Calculated properties

When Na2LaSbS4 [Imma] is calculated with r2SCAN meta-GGA, the first-neighbor distance r(Sb–S) is 2.78 Å, the first-neighbor distance r(La–S) is 2.88 Å and the first-neighbor distance r(Na–S) is 2.91 Å.

We ran r2SCAN meta-GGA on GaZrF5 [P21/c] and found that its first-neighbor distance r(Zr–F) is 2.04 Å and its first-neighbor distance r(Ga–F) is 2.16 Å.

When Li4ThSe4 [C2/m] is calculated with r2SCAN meta-GGA, the first-neighbor distance r(Li–Se) is 2.54 Å and the first-neighbor distance r(Th–Se) is 2.88 Å.

When Nb2Pd8As [Immm] is calculated with r2SCAN meta-GGA, the first-neighbor distance r(Pd–As) is 2.36 Å, the nearest-neighbour spacing d(Pd–Pd) is 2.68 Å and the first-neighbor distance r(Nb–Pd) is 2.75 Å.

We ran r2SCAN+U+rVV10 on Cs3CuMn2Cl9 [C2/m] and found that its first-neighbor distance r(Cu–Cl) is 2.36 Å, its first-neighbor distance r(Mn–Cl) is 2.42 Å and its first-neighbor distance r(Cs–Cl) is 3.42 Å.

When Hg3SnSe2F6 [P-3m1] is calculated with r2SCAN+rVV10, the first-neighbor distance r(Sn–F) is 1.97 Å and the first-neighbor distance r(Hg–Se) is 2.49 Å.

We ran r2SCAN meta-GGA on YbRuIrSi2 [I-4m2] and found that its first-neighbor distance r(Ir–Si) is 2.37 Å, its first-neighbor distance r(Ru–Si) is 2.37 Å and its first-neighbor distance r(Yb–Si) is 3.17 Å.

We ran r2SCAN meta-GGA on Y2Cu4AlGe3 [P-4m2] and found that its first-neighbor distance r(Cu–Ge) is 2.36 Å, its first-neighbor distance r(Cu–Al) is 2.46 Å and its first-neighbor distance r(Y–Ge) is 3.04 Å.

We ran r2SCAN meta-GGA on YNiGa5 [P4/mmm] and found that its first-neighbor distance r(Ni–Ga) is 2.47 Å, its nearest-neighbour spacing d(Ga–Ga) is 2.58 Å and its first-neighbor distance r(Y–Ga) is 2.96 Å.

We ran r2SCAN+rVV10 on SbF3 (antimony trifluoride) [Pnma] and found that its first-neighbor distance r(Sb–F) is 1.98 Å.

When Sc3CuIn3Si2 [P-62m] is calculated with r2SCAN meta-GGA, the first-neighbor distance r(Cu–In) is 2.67 Å, the first-neighbor distance r(In–Si) is 2.69 Å and the first-neighbor distance r(Sc–Cu) is 2.86 Å.

When YPt2ZnAl [I-4m2] is calculated with r2SCAN meta-GGA, the first-neighbor distance r(Pt–Al) is 2.55 Å, the first-neighbor distance r(Pt–Zn) is 2.55 Å and the first-neighbor distance r(Y–Pt) is 3.07 Å.

We ran r2SCAN meta-GGA on Na2CaRuO4 [Imma] and found that its first-neighbor distance r(Ru–O) is 1.98 Å, its first-neighbor distance r(Ca–O) is 2.29 Å and its first-neighbor distance r(Na–O) is 2.30 Å.

We ran r2SCAN meta-GGA on CaYRh4Sn2 [P-6m2] and found that its first-neighbor distance r(Rh–Sn) is 2.65 Å, its first-neighbor distance r(Y–Rh) is 2.90 Å and its first-neighbor distance r(Ca–Rh) is 3.07 Å.

We ran r2SCAN meta-GGA on Y4GeSeS2 [P2/m] and found that its first-neighbor distance r(Y–S) is 2.79 Å, its first-neighbor distance r(Y–Ge) is 2.82 Å and its first-neighbor distance r(Y–Se) is 2.89 Å.

We ran r2SCAN+U+rVV10 on FePCl8 [Pbcm] and found that its first-neighbor distance r(P–Cl) is 1.95 Å and its first-neighbor distance r(Fe–Cl) is 2.20 Å.

We ran r2SCAN meta-GGA on CrMnCo4 [C2/m] and found that its nearest-neighbour spacing d(Co–Co) is 2.44 Å, its first-neighbor distance r(Cr–Co) is 2.44 Å and its first-neighbor distance r(Cr–Mn) is 2.46 Å.

We ran r2SCAN meta-GGA on Ca2Zn5Ga [Cmcm] and found that its first-neighbor distance r(Zn–Ga) is 2.52 Å, its nearest-neighbour spacing d(Zn–Zn) is 2.52 Å and its first-neighbor distance r(Ca–Zn) is 3.10 Å.

We ran r2SCAN meta-GGA on Nb4GeB2As [P-6m2] and found that its first-neighbor distance r(Nb–B) is 2.27 Å, its first-neighbor distance r(Nb–As) is 2.64 Å and its first-neighbor distance r(Nb–Ge) is 2.72 Å.

We ran r2SCAN meta-GGA on Ba4PuRu3O12 [R-3m] and found that its first-neighbor distance r(Ru–O) is 1.96 Å, its first-neighbor distance r(Pu–O) is 2.17 Å and its first-neighbor distance r(Ba–O) is 2.79 Å.

When Li6PoO6 [R-3m] is calculated with r2SCAN meta-GGA, the first-neighbor distance r(Li–O) is 1.93 Å and the first-neighbor distance r(Po–O) is 2.05 Å.

We ran r2SCAN meta-GGA on IrCuGa4 [I41/amd] and found that its first-neighbor distance r(Cu–Ga) is 2.51 Å and its first-neighbor distance r(Ir–Ga) is 2.53 Å.

When Sr4Ca3Ag2 [C2/m] is calculated with r2SCAN meta-GGA, the first-neighbor distance r(Ca–Ag) is 3.08 Å, the first-neighbor distance r(Sr–Ag) is 3.27 Å and the first-neighbor distance r(Sr–Ca) is 3.99 Å.

When Ti12RhGa3 [P4/mmm] is calculated with r2SCAN meta-GGA, the first-neighbor distance r(Ti–Ga) is 2.79 Å, the first-neighbor distance r(Ti–Rh) is 2.79 Å and the nearest-neighbour spacing d(Ti–Ti) is 2.79 Å.